lithium nitride hydride (Li4NH) (I41/a), (110) surface plane, 8.5 Å thick; PBE+D2 (remark: doubtful: it includes the strain energy of another functional's geometry); surface energy γ: 1.08 J/m^2
PdNiSi2 (Pmm2), (110) surface, 6.8 Å film; r²SCAN; surface energy γ: 0.91 J/m^2
B27 titanium monosilicide(100) slab, 6.5 Å thick; MACE-MPA-0 (machine-learned potential); surface energy γ: 2.23 J/m^2
GeSiC(11-20) slab (P3m1), 6.7 Å thick; PBE; surface energy γ: 0.82 J/m^2
indium(III) antimonide-I(110) slab, 13.8 Å thick; r²SCAN (remark: doubtful: it includes the strain energy of another functional's geometry); surface energy γ: 0.45 J/m^2
VCoCuAl(110) slab (P4mm), 7.8 Å thick; PBE; surface energy γ: 1.78 J/m^2
CoNiSi4(101) slab (P4/mmm), 6.2 Å thick; PBE+rVV10L (remark: doubtful: it includes the strain energy of another functional's geometry); surface energy γ: 1.53 J/m^2
NbMoCr2N2(110) slab (P4mm), 6.4 Å thick; PBEsol (remark: doubtful: it includes the strain energy of another functional's geometry); surface energy γ: 2.25 J/m^2
TiMo(010) slab (Cmmm), 4.6 Å thick; PBEsol; surface energy γ: 2.48 J/m^2
In5Sb4Bi(100) slab (Imm2), 7.0 Å thick; MACE-MPA-0 (machine-learned potential); surface energy γ: 0.37 J/m^2
hcp ruthenium metal(10-10) slab (P63/mmc), 7.0 Å thick; EAM (force field); surface energy γ: 2.93 J/m^2
ordered TiGa0.5Al0.5(110) slab (Pmmm), 4.6 Å thick; PBE; surface energy γ: 1.67 J/m^2